| Formula | Symmetry | Case | Functional | Remark | Result | experiment |
|---|---|---|---|---|---|---|
| GeHfIrMn | F-43m | in the unit cell of TiMnIrGe | PBEsol | - | m<sub>h</sub>* (harmonic average over directions) 0.229 m_0; Hill shear modulus 120.7 GPa; Hill-averaged Young's modulus 323.6 GPa; elastic constant C<sub>11</sub> 505.0 GPa; elastic constant C<sub>12</sub> 255.5 GPa | - |
| Cs<sub>3</sub>F<sub>3</sub>O<sub>3</sub>Te | R3 | - | SevenNet-l3i5 (machine-learned potential) | - | formation energy per atom -2.0 eV per atom | - |
| L10 RhV | - | - | PBEsol+DMFT | - | largest long-lived d-shell local moment in the paramagnetic state 0.379 μB; largest unscreened (instantaneous) d-shell local moment 1.922 μB; m*/m<sub>band</sub> 1.367 | - |
| AgC<sub>2</sub>KN<sub>2</sub> | R-3m | -3% [1-100] uniaxial strain, lateral dimensions fixed | PET-OMAD-S (machine-learned potential) | - | E<sub>strain</sub> 1.007 meV/atom; axial stress under uniaxial loading (tensile positive) -0.403 GPa | - |
| C<sub>2</sub>N<sub>4</sub>O<sub>4</sub>Se<sub>3</sub> | C2/c | - | MACE-MPA-0 (machine-learned potential) | doubtful: it includes the strain energy of another functional's geometry | formation energy per atom 0.2 eV per atom | - |
| ZnAl2S4 | P-3m1 | - | r2SCAN+D3(BJ) | - | calculated band-gap energy 0.9 eV | ZnAl2S4 (spinel, Fd-3m): band gap 3.42 eV |
| GeBi2S2Te2 | Imm2 | at 6 GPa | PBEsol | - | atomic volume 26 Å³/atom | - |
| SrNb2Se6 | P-31m | - | rSCAN | - | calculated band-gap energy 0.8 eV | - |
| CoGe<sub>2</sub> | Cmce | +1% uniaxial strain parallel to [100] | r2SCAN | - | density of electronic states g(E) within roughly 0.4 eV on either side of the Fermi level 0.394 states/eV per atom; E<sub>strain</sub> 0.873 meV/atom; axial stress under uniaxial loading (tensile positive) 1.978 GPa | - |
| Cu<sub>2</sub>GeHgSeTe<sub>3</sub> | Cm | biaxially strained by +1.2% in the (001) plane | HSE06 | doubtful | calculated band-gap energy 0.3 eV | - |
| corundum-type O<sub>3</sub>V<sub>2</sub> | R-3c | biaxially strained by -0.5% in the (11-20) plane | PBEsol | doubtful | E<sub>strain</sub> 0.709 meV/atom; mean in-plane stress (negative in compression) -2.092 GPa | - |
| F<sub>6</sub>KTa | P4<sub>2</sub>/mcm | - | PET-MAD-S 1.6 (machine-learned potential) | - | incompressibility 24 GPa | - |
| CrRuV<sub>6</sub> | Cmmm | - | SevenNet-l3i5 (machine-learned potential) | - | atomic volume 13 Å³/atom | - |
| Au<sub>5</sub>Bi<sub>2</sub>CoGa<sub>2</sub> | P3m1 | - | mBEEF | - | calculated band-gap energy 0.0 eV | - |
| Pb2Zn2SSe3 | R3m | - | MACE-MPA-0 (machine-learned potential) | without LO-TO splitting | top zone-centre optical mode 209 cm⁻¹ | - |
| C<sub>4</sub>In<sub>4</sub>Si | P6<sub>3</sub>mc | - | SevenNet-l3i5 (machine-learned potential) | - | formation energy per atom 0.8 eV per atom | - |